Computed values

SiO<sub>2</sub>(101) (α-cristobalite, 4.9 single silanols/nm²), band of the rock of CH3 bonded to C (mixed with the bend of CH bonded to two C and Hf; the higher in wavenumber of 2 such; 3 modes per cell) at the reacting site after the step O-H* + Hf(MeCp)2Me(OMe) → O-Hf(MeCp)2(OMe)* + CH4, 1.6 nm² cell by rev-vdW-DF2 (remark: not checked against measurements; the product may have lower forms) => infrared intensity per cell for polarization perpendicular to the surface 31 km/mol
clean 2×1-reconstructed Si(001) surface, band of the Si-H stretch of SiH bonded to three Si (one mode per cell) at the reacting site after the step SiH4(g) → SiH3* + H* (at neighbouring atoms of two dimers in one row (bare Si and bare Ge)), 2.4 nm² cell by rev-vdW-DF2 (remark: not checked against measurements; the product may have lower forms) => infrared intensity per cell for polarization perpendicular to the surface 12 km/mol